Simulation summary

According to transition-state theory on r2SCAN+rVV10, the reaction Si-O + H2O → Si-OH + H-O of one molecule with one Si-O bond in non-crystalline TiSi2O6 (one reaction site chosen for a low transition state: 1.61 Å bond, attacked Si 4-fold coordinated by O, leaving O linked to 1 Si and 2 Ti, making angles of 111° and 138° with the bond) (remark: not checked against measurements; a learned potential made the glass; other bonds change too; may be several orders of magnitude too high; the search is unsure in glasses with a metal; the attacked bond doesn't fully break; counted from a lower form of the glass; no tunnelling or back reaction) has a log10 of the rate per bond in s⁻¹ (in equilibrium with the gas at 1 bar, 25 °C) of -2.8.

According to transition-state theory on r2SCAN+rVV10, the reaction Si-O + HBr → Si-Br + H-O of one molecule with one Si-O bond in non-crystalline La2Si2O7 (for cleavage of one 1.66 Å bond selected for a low transition-state energy, where the attacked Si has 4 O neighbors and the departing O has 2 Si neighbors, with an Si–O–Si angle of 123°) (remark: not checked against measurements; a learned potential made the glass; other bonds change too; the search is unsure in glasses with a metal; the highest of 2 saddles; rough, as the saddle's unstable mode wasn't resolved; no tunnelling or back reaction) has a log10 of the rate per bond in s⁻¹ (in equilibrium with the gas at 1 bar, 400 °C) of -5.5 and a log10 of the rate per bond in s⁻¹ (in equilibrium with the gas at 1 bar, 900 °C) of -1.0.